1. MgIn₂(101̄0) slab [P6̄2m], t_film = 4.8 Å: SG4 theoretical electronic band gap 0.00 eV
2. TiRhZn [P3̄m1], Hf_Ti, site fraction 1/12: BEEF-vdW (remark: doubtful: it includes the strain energy of another functional's geometry) substitution energy E_sub -0.05 eV
3. Ti6MoCu [I4/mmm], neutral Mo vacancy, 32-atom cell: HSEsol DOS within ~0.4 eV of EF 0.939 states/eV per atom
4. Be₂Zn₃SSe₄ [Cm]: HSE06 min. internuclear distance 2.119 Å
5. Pd3Ag4 [Immm], (010) surface, 4.0 Å film: HSE06 DOS within ~0.2 eV of EF 0.384 states/eV per atom
6. YbCeSe₃ [Cmcm]: PBEsol enthalpy of formation -1.75 eV per atom
7. Ni₃InSn₅ [P6/mmm], neutral Nᵢ, 27-atom supercell: HSEsol DOS within ~0.4 eV of EF 0.394 states/eV per atom
8. Mg₄Pt₂AgPd₅ [C2/m]: r2SCAN theoretical electronic band gap 0.00 eV
9. Cs2AuH5 [I4mm], (100) surface, 6.2 Å film: HSEsol IP 3.63 eV
10. RbFeO₆I(112̄0) slab [P312], t_film = 5.0 Å: vdW-DF-cx electron affinity 5.86 eV
11. InGeTe₃ [P3̄1m]: rev-vdW-DF2 theoretical electronic band gap 0.22 eV
12. Ti2MoBi [P4/mmm], neutral Ti-on-Mo antisite, 32-atom cell: r2SCAN average outward breathing displacement of the defect's nearest neighbours 0.025 Å, maximum host-atom displacement 0.040 Å
13. GaN, Pt_Ga, site fraction 1/18: r2SCAN net spin magnetisation per cell 3 μB, maximum site-projected spin moment 1.183 μB
14. AgZn2Ga [R3m]: HSE06 DOS within ~0.4 eV of EF 0.248 states/eV per atom, polycrystalline shear modulus in the Voigt-Reuss-Hill approximation 18.92 GPa, Young's modulus (Voigt–Reuss–Hill average) 52.30 GPa, elastic stiffness constant C11 105.3 GPa, elastic stiffness constant C12 60.49 GPa, elastic stiffness constant C13 47.35 GPa
15. rock-salt InAs [Fm-3m], W substituting for In, 1 in 16: HISS DOS within ~0.4 eV of EF 0.328 states/eV per atom
16. Cu₃AgO₄ [Fmmm]: r2SCAN aggregate shear-wave velocity VS 1.731 km s⁻¹, θD from elastic constants 258.4 K